Computed values

hexagonal Fe2SbTe [P-6m2, hexagonal], under uniaxial strain of +0.8% in the [0001] direction by DFT (PBEsol) => D(E) averaged from about 0.2 eV below to about 0.2 eV above E_F 0.805 states/eV per atom, average Fermi velocity 3.383 10⁵ m/s, spin polarization near the Fermi level -20.38 %, largest single-site spin moment (m_max) 1.229 Bohr magnetons, strain energy 0.698 meV per atom, uniaxial stress (tension positive) 1.511 GPa
monoclinic Sn3Ge [C2/m, monoclinic], under uniaxial strain of -0.75% in the [100] direction by DFT (PBE) => D(E) averaged from about 0.2 eV below to about 0.2 eV above E_F 0.434 states/eV per atom
bcc titanium by DFT-LDA => D(E) averaged from about 0.2 eV below to about 0.2 eV above E_F 2.011 states/eV per atom, average Fermi velocity 3.256 10⁵ m/s, relative energy E_rel (reference: P6/mmm structure) 112.1 meV per atom
InGe [I-4m2] by DFT (r2SCAN) => D(E) averaged from about 0.2 eV below to about 0.2 eV above E_F 0.459 states/eV per atom, average Fermi velocity 10.55 10⁵ m/s